DFT results

| Formula | Symmetry | System | Functional | Remark | Surface energy γ [J/m²] | measured |
|---|---|---|---|---|---|---|
| (001)-oriented Cs2CaF4 surface | I4/mmm, #139 | thickness t = 14.7 Å | SevenNet-l3i5 (machine-learned potential) | - | 0.1 | - |
| (11-20)-oriented CdZn3Te4 surface | R3m, #160 | thickness t = 4.4 Å | PET-OMat-S (machine-learned potential) | - | 0.2 | - |
| (100)-oriented CoAg3Cu2 surface | C2/m, #12 | thickness t = 4.1 Å | hybrid DFT (HSE06) | doubtful: it includes the strain energy of another functional's geometry | 1.1 | - |
| (100)-oriented HfNiGe surface | Pnma, #62 | thickness t = 12.9 Å | DFT-PBEsol | - | 2.5 | - |
| (11-20)-oriented SrZnOTe surface | P63mc, #186 | thickness t = 8.3 Å | DFT (r2SCAN) | - | 0.5 | - |
| Cu2Si | P-62m | (10-10) surface, 21.9 Å film | DFT (LDA) | doubtful: it includes the strain energy of another functional's geometry | 1.4 | - |
| (11-20)-oriented YbAl2Si2 surface | P-3m1, #164 | thickness t = 12.4 Å | DFT-PBEsol | - | 1.2 | - |
| (010)-oriented NbW4Mo2 surface | Fmm2, #42 | thickness t = 8.9 Å | DFT (r2SCAN) | - | 3.2 | - |
| monoclinic Y2O3 | C2/m | (001) surface, 5.6 Å film | DFT (r2SCAN) | - | 2.0 | Y2O3 (monoclinic, C2/m): mean surface energy = 2.78 J/m² (surface enthalpy) |
| (11-20)-oriented TaWMo2C4 surface | P3m1, #156 | thickness t = 4.4 Å | PET-OMat-S (machine-learned potential) | - | 3.3 | - |
| (11-20)-oriented Co3Ag surface | P-6m2, #187 | thickness t = 7.7 Å | DFT (r2SCAN) | - | 1.5 | - |
| (110)-oriented Ti2FePtSb2 surface | I-42d, #122 | thickness t = 6.4 Å | r2SCAN+rVV10 | - | 1.9 | - |
| (11-20)-oriented Cd3Hg2STe4 surface | R3m, #160 | thickness t = 4.5 Å | PET-OMat-S (machine-learned potential) | - | 0.1 | - |
| (100)-oriented Sr2IrCuO6 surface | I4/m, #87 | thickness t = 5.3 Å | DFT (r2SCAN) | not the ground state | 1.1 | - |
| (110)-oriented Heusler TiPd2Al surface | - | thickness t = 6.6 Å | hybrid DFT (HSE06) | doubtful: it includes the strain energy of another functional's geometry | 1.5 | - |
| (11-20)-oriented MgGa surface | P-6m2, #187 | thickness t = 9.5 Å | PET-OMAD-S (machine-learned potential) | - | 0.7 | - |